Formula, System, Theory, Remark, Ir 4f7/2 core-level binding energy relative to E_F (calibrated against one experimental peak) [eV], Ir 4f7/2 binding energy shift relative to the substrate peak [eV]
pristine Ir(111), "surface Ir atom (bonded to 9 Ir, and to C and Cr of the adsorbate; 0.2 Å above the adsorbate-free surface's top heavy atom) beside reacted Cr(CO)6 (split into C4CrO4 (on Ir) and 2 × CO (on Ir)), coverage 0.98 per nm²", PBEsol ΔSCF on r2SCAN+rVV10 geometries, "its lab check passed, but had no case like this; other products may be lower", 60.65, -0.16